formula, symmetry, functional, result, expt.
C2H8AsNO3, P21, HSE06 hybrid DFT, computed minimum vertical gap between the valence and conduction bands 5.34 eV; computed Eg^SOC 5.34 eV, -
V9Sb7O32, No. 2, HSE06 hybrid DFT, computed minimum vertical gap between the valence and conduction bands 1.53 eV, -
Se2S, C2, HSE06 hybrid DFT, computed minimum vertical gap between the valence and conduction bands 2.25 eV; computed Eg^SOC 2.02 eV, -
C18H15N3O, No. 4, r²SCAN+rVV10, computed minimum vertical gap between the valence and conduction bands 3.13 eV, -
RbCdCl3 (rubidium cadmium chloride), No. 62, HSE06 hybrid DFT, computed minimum vertical gap between the valence and conduction bands 5.24 eV; computed Eg^SOC 5.11 eV, -
Na2FeIO6, No. 14, HSE06 hybrid DFT, computed minimum vertical gap between the valence and conduction bands 3.21 eV; computed Eg^SOC 2.99 eV, -
TlBa2ReN4, No. 11, HSE06 hybrid DFT, computed minimum vertical gap between the valence and conduction bands 3.13 eV; computed Eg^SOC 2.67 eV; computed SOC-corrected minimum direct gap 2.97 eV, -
CsIrS2, No. 166, HSE06 hybrid DFT, computed minimum vertical gap between the valence and conduction bands 2.47 eV; computed Eg^SOC 2.27 eV; computed SOC-corrected minimum direct gap 2.46 eV, -
BaP2TeO8, No. 155, HSE06 hybrid DFT, computed minimum vertical gap between the valence and conduction bands 4.51 eV; computed Eg^SOC 4.04 eV; computed SOC-corrected minimum direct gap 4.16 eV, -
ZnNi2F6, No. 136, HSE06 hybrid DFT, computed minimum vertical gap between the valence and conduction bands 6.02 eV, -
CsWOBr4, No. 5, r²SCAN+U+rVV10, computed minimum vertical gap between the valence and conduction bands 1.67 eV; computed Eg^SOC 1.63 eV, -
TlMnAcBr6, P-31c, r²SCAN+U+rVV10, computed minimum vertical gap between the valence and conduction bands 3.92 eV; computed Eg^SOC 3.62 eV, -
Gd3ONTe2, No. 62, HSE06 hybrid DFT, computed minimum vertical gap between the valence and conduction bands 1.69 eV; computed Eg^SOC 1.62 eV, -
In2S3 (indium sulphide), No. 12, HSE06 hybrid DFT, computed minimum vertical gap between the valence and conduction bands 1.71 eV; computed Eg^SOC 1.59 eV, "In2S3 (I41/amd): band gap = 2.1 eV; In2S3 (β, I41/amd): smallest direct gap = 2.03 eV (300 K, optical)"
C36H42Cr, C2, HSE06 hybrid DFT, computed minimum vertical gap between the valence and conduction bands 2.99 eV, -
C4H16I4N2O2Sn, No. 14, HSE06 hybrid DFT, computed minimum vertical gap between the valence and conduction bands 1.56 eV; computed Eg^SOC 1.29 eV; computed SOC-corrected minimum direct gap 1.29 eV, -